Calculated properties

| formula | symmetry | method | states at the Fermi level [per eV per atom] |
|---|---|---|---|
| tetragonal Zn2Ru2P | P4/mbm, No. 127 | DFT (r2SCAN) | 0.32 |
| AgPoF6 | Fm-3m | DFT (r2SCAN) | 0.17 |
| orthorhombic CuCa | Cmcm, No. 63 | DFT (r2SCAN) | 0.53 |
| V5W4Al | P4/mmm | DFT (r2SCAN) | 0.62 |
| orthorhombic Rh3Mn | Cmmm, No. 65 | DFT (r2SCAN) | 1.03 |
| monoclinic Ni8Co2Mn | C2/m, No. 12 | DFT (r2SCAN) | 0.78 |
| tetragonal NbTi2Sc | P4/mmm, No. 123 | DFT (r2SCAN) | 1.51 |
| monoclinic CrSc2Tl3Te6 | C2/m, No. 12 | r2SCAN+rVV10 | 0.11 |
| tetragonal InPt5Sc4 | P4/mmm, No. 123 | DFT (r2SCAN) | 0.44 |
| tetragonal Co4TmB4 | P42/nmc, No. 137 | DFT (r2SCAN) | 0.34 |
| monoclinic Sn2AuBa2 | C2/m, No. 12 | DFT (r2SCAN) | 0.65 |
| Zr5Ga2Si | I4/mcm | DFT (r2SCAN) | 0.75 |
| Mn2Ru4GaGe | R-3m | DFT (r2SCAN) | 0.53 |
| monoclinic Al3AgCa3 | C2/m, No. 12 | DFT (r2SCAN) | 0.65 |
| TaRuSi | P-62m | DFT (r2SCAN) | 0.72 |
| hexagonal Ga3FeTa2 | P63/mmc, No. 194 | DFT (r2SCAN) | 0.29 |